According to SevenNet-l3i5 (machine-learned potential), Cr3AlN2 [P63/mmc] has a volume of 10.8 Å³ per atom.